[r²SCAN+rVV10] HCl adsorption complex on OH-covered amorphous SiO2, with 4.1 OH groups/nm², coverage 0.69 × 10¹⁴ cm⁻², molecular state (remark: one small patch, and a learned potential made the glass; the surface is metastable, as it has a lower form): E_def,surf = 0.08 eV, adsorbate distortion energy = 0.05 eV, interaction energy of the strained adsorbate and surface in the distortion/interaction analysis = -0.65 eV, adsorption energy contribution from nonlocal vdW correlation = -0.09 eV, ZPE change on adsorption = 0.06 eV, ω_max of the adsorbate (harmonic) = 2176 cm-1
[r²SCAN+rVV10] a-Al2O3 with an OH site density of 7.2 sites/nm², reaction O-H* + HfI4 → O-HfI3* + HI, A = 1.11 nm² per cell (remark: one patch of a glass that a learned potential made; other bonds change too; the slab has a lower form): Bader partial charge on the reacting O atom in the transition-state structure = -1.37 e, Bader partial charge on the reacting H atom in the transition-state structure = 0.20 e, Bader partial charge on the reacting Hf atom in the transition-state structure = 2.32 e, Bader partial charge on the reacting I atom in the transition-state structure = -0.24 e
[LAK on r²SCAN geometries] low-density a-InGaZnO4 model with ρ = 5.24 g·cm⁻³, O atom (bonded to 2 Ga and 1 Zn at 1.81 to 2.00 Å), pristine structure from quench run 8 (remark: such values missed their lab check; a learned potential made the glass): nuclear quadrupole coupling constant C_Q of ¹⁷O = 4.83 MHz
[HSE06] diamond cubic Si, carbon–germanium defect pair (C_i–Ge_Si), charge +1, spin 1/2, about Cs symmetry, nucleus: Si with 1 C at 1.77 Å and 2 Si at 2.29 Å, 1.77 Å from the atom with the most spin (remark: sensitive to the k-mesh): Voronoi spin population of the atom = 0.009 electrons, site-projected net spin of s character (PAW sphere) = -0.004 electrons, l = 1 component of the spin population in the atom's PAW sphere = -0.011 electrons, Nd↑ − Nd↓ in the atom's PAW sphere = 0.016 electrons
[transition-state theory on r²SCAN+rVV10] clean Mo(110) surface, reaction Mo(NMe2)4 → C8H23MoN4* + H* (by C-H scission; Mo(NMe2)4 = tetrakis(dimethylamido)molybdenum), at a gas pressure of 10 Pa, in a 1.12 nm² simulation cell (remark: this method missed its lab check on sticking probabilities; other bonds change too; the adsorbed molecule has a nearly broken bond; with estimated vibrations): log10 of the net rate per site in s⁻¹ at 150 °C, ignoring competing reactions = 4.2, log10 of the net rate per site in s⁻¹ at 250 °C, ignoring competing reactions = 4.1, log10 of the net rate per site in s⁻¹ at 350 °C, ignoring competing reactions = 4.1, log10 of the net rate per site in s⁻¹ at 450 °C, ignoring competing reactions = 4.1
[scalar-relativistic PBE0] isolated neutral Ti–Ba diatomic system, pair energy minus the sum of the isolated-atom energies, lowest state found (remark: not checked against measurements): pair interaction energy at an interatomic distance of 1.3 Å = 52.12 eV, pair interaction energy at an interatomic distance of 1.4 Å = 34.93 eV, pair interaction energy at an interatomic distance of 1.5 Å = 23.39 eV, pair interaction energy at an interatomic distance of 1.6 Å = 15.53 eV, pair interaction energy at an interatomic distance of 1.8 Å = 6.568 eV, pair interaction energy at an interatomic distance of 2 Å = 2.521 eV
[r2SCAN] Ti (P63/mmc), substitutional manganese dopant (Mn_Ti) (remark: not checked against measurements): impurity formation energy of Mn with μ_Mn = E_bulk(Mn) = 0.03 eV
[r²SCAN+rVV10 with HSE06 band edges] h-BN, zinc interstitial defect (Zn_i) (remark: a lower state may be missing): maximum stable charge state = 2 e, minimum stable charge state = -1 e
[r²SCAN+rVV10//rev-vdW-DF2] CHCO* dissociation into CH* and CO* on Ir(111) (remark: the same calculation in rev-vdW-DF2 missed its lab check): reaction barrier measured from the adsorbed reactant = 0.37 eV
[PBEsol ΔSCF on HSE06 geometries] amorphous SiO2 layer on beta-Ga2O3(010), O atom (bonded to 1 Si at 1.67 Å and 2 Ga at 1.88 to 1.99 Å; 0.4 Å into the amorphous SiO2 from the interface) in a stack (remark: atoms' shifts narrowly missed their lab check; one small model of the interface; includes this model's interface dipole): O 1s photoemission peak shift on the binding-energy scale, measured from the mean position inside the β-Ga2O3 = 0.87 eV, initial-state part of the O 1s shift (relative to the mean line inside the β-Ga2O3) = 0.31 eV, final-state (screening) part of the O 1s shift (relative to the mean line inside the β-Ga2O3) = 0.56 eV
[r2SCAN] A15 Mo3Ga, after r2SCAN structural relaxation: mean Fermi velocity vF = 5.11 ×10⁵ m/s
[r²SCAN+rVV10] HfF4(100), reaction HfCl3* + F* + HCl(g) → HfCl4* + HF(g) at a top Hf atom (originally bonded to 6 F), 1.52 nm² cell (remark: not checked against measurements; a state may be metastable): ΔE of ligand uptake = 0.83 eV
[r²SCAN+rVV10] a-TiO2 with an OH site density of 4.1 sites/nm², reaction O-H* + Hf(NMe2)4 → O-Hf(NMe2)3* + HNMe2 (Hf(NMe2)4 = tetrakis(dimethylamido)hafnium) at a full inhibitor layer of (dimethylamino)trimethylsilane (bound by SiMe3(NMe2) + H* → SiC3H9* + C2H7N; 3.4 per nm²), less one molecule per cell,, A = 1.46 nm² per cell (remark: one patch of a glass that a learned potential made): TS bond length of the reacting H–N pair = 1.47 angstrom, TS bond length of the reacting Hf–O pair = 3.07 angstrom, TS bond length of the reacting O–H pair = 1.08 angstrom, TS bond length of the reacting Hf–N pair = 2.14 angstrom
[ωB97M-V//ωB97X-D3(BJ)] gas-phase dissociation AlH2Ph⁻ → AlHPh + H⁻ (remark: not checked against measurements): dissociation energy D_0 = 3.26 eV
[PBE0-D3(BJ)//ωB97X-D3(BJ)] the gas-phase dissociation Ir(CO)(NH3) → Ir(CO) + NH3 (remark: not checked against measurements): bond cleavage energy at 0 K = 1.80 eV
[optB88-vdW//rev-vdW-DF2] surface step CH2CHCHCHO* + O* → CH2CHCHCO* + OH* on the (0001) face of ruthenium (remark: not checked against measurements): reaction energy at infinite separation of the adsorbed species = 0.42 eV